First-principles data

compound  case  method  remark  binding energy (positive if bound) relative to interstitial H 4.5 Å into the amorphous Si2N2O (Fermi level at the VBM of Si) [eV]  binding energy (positive if bound) relative to interstitial H 4.5 Å into the amorphous Si2N2O (Fermi level at mid-gap of Si) [eV]
an N dangling bond (backed by two Si) with added H near the interface of Si2N2O on Si(001)  0.4 Å into the amorphous Si2N2O from interface 1  HSE06  one site in one model; a lower structure may be missing; not checked against measurements  -1.16  -0.03